First-principles data

1. Al<sub>2</sub>La (Fd-3m), Vac<sub>Al</sub>: PBEsol + transition-state theory with r2SCAN vibrations (remark: the same calculation in r2SCAN missed its lab check on diffusion in compounds) log10 of the defect diffusion coefficient in cm²/s at 300 °C -9.5